DFT results

Formula	System	Method	Remark	O-vacancy filling reaction energy vs. ½N2 (q_empty = 0, q_filled = -1, EF at CBM, favorable below zero) [eV]	O-vacancy filling reaction energy vs. ½N2 (q_empty = +2, q_filled = -1, EF at CBM, favorable below zero) [eV]
substitutional N at the O site in amorphous InGaZnO4 quenched at 270 K/ps	where the host O had bonds of 1.88, 2.08, 2.28 and 2.36 Å to Ga, In, Zn and In, respectively	HISS	a learned potential made the glass; not checked against measurements, and a related check on crystals missed; one site in one model	-0.17	-1.20